Calculated properties

Hf3Si2 in P4/mbm, #127, neutral silicon vacancy (VSi), 30 atoms/cell by DFT-r2SCAN -> N(E) within ~0.4 eV of EF 0.681 states/eV per atom
CoPd in P-3m1, #164, (10-10) surface plane, 6.8 Å thick film by DFT (LDA) -> theoretical bandgap energy 0.00 eV; vs expt.: bulk Pd0.5Co0.5 (alloy): band gap = 0 eV (metallic, no gap)
ordered Mg0.8Zn0.2O in I4/mmm, #139 by DFT-PBEsol -> elastic modulus C13 104.9 GPa, elastic modulus C33 291.0 GPa, elastic modulus C44 129.8 GPa
ordered Cd0.8Zn0.2Te in Cm, #8, arsenic replacing tellurium (AsTe) (site 5 of 5), 1/15 substitution by DFT (LDA) (remark: doubtful: it includes the strain energy of another functional's geometry) -> substitution energy 1.19 eV
fcc nickel, (110) surface plane, 9.9 Å thick film by DFT (LDA) -> N(E) within ~0.2 eV of EF 1.912 states/eV per atom, spin polarization ratio near the Fermi energy -82.15 %, highest spin moment of any atom 0.760 Bohr magnetons
TiNbNi2Al4 in Pmm2, #25 by DFT-PBEsol -> N(E) within ~0.4 eV of EF 0.758 states/eV per atom
Sn3SSe5 in P31m, #157, 2D sheet, 1L nanosheet by PET-OMat-S+D3(BJ) (machine-learned potential) -> formation energy per atom -0.31 eV/atom
NiPb3P4 in I-42m, #121 by MACE-MPA-0 (machine-learned potential) (remark: without LO-TO splitting) -> top zone-centre optical mode 302 cm-1
tantalum diarsenide (TaAs2) in C2/m, #12, (001) surface plane, 13.5 Å thick film by optB88-vdW -> electron work function 5.22 eV
ordered Mg0.25Zn0.75O in P3m1, #156, (11-20) surface plane, 6.5 Å thick film by PBEsol+D3(BJ) -> electron affinity (EA) 4.23 eV
anhydrous lithium hydroxide (LiOH), 2D sheet by HSE03 -> theoretical widest DOS gap near the Fermi level EF 5.109 eV, theoretical E_LUMO − E_HOMO 5.109 eV
SnSiS2Se2 in C2, #5 by PBEsol+D3(BJ) (remark: doubtful) -> electron effective mass m* 0.31 m_0